Calculated properties

Q: What does PBEsol (partly with r2SCAN force constants) + T-matrix and Boltzmann transport give for a substitutional aluminum impurity at the silicon site in 4H-SiC (4H, hex. Si site, net charge -1, 1E+20 defects/cc, excl. free-carrier scattering, orientation avg.) (remark: the same calculation in r2SCAN missed its lab check on dopants that give free carriers; the defect's scattering is probably a little low)?
A: The reduction in lattice thermal conductivity at 300 K is 11 % and the excess thermal resistivity at 300 K is 0.28 m K/kW.

Q: What does LAK on r2SCAN geometries give for a Ga atom (neighbours O at 1.81, 1.84, 1.85 and 1.91 Å; nearest metal Ga at 3.12 Å; 2.4 Å from the defect) at interstitial H (charge +1; as a hydroxyl; nearest metals Ga at 2.3 Å, Ga at 2.4 Å, Ga at 2.4 Å, Ga at 2.8 Å and Ga at 3.0 Å) in amorphous Ga2O3 (remark: such values missed their lab check; a learned potential made the glass)?
A: The ⁷¹Ga quadrupole coupling constant (C_Q) is 15.3 MHz and the η_Q is 0.67.